{"formula": "orthorhombic C₂H₆Cl₅SeTa", "sg": "Cmc2₁", "case": "under biaxial strain of -2% in the (001) plane", "xc": "HSE06+D3", "calculated band gap [eV]": 3.27}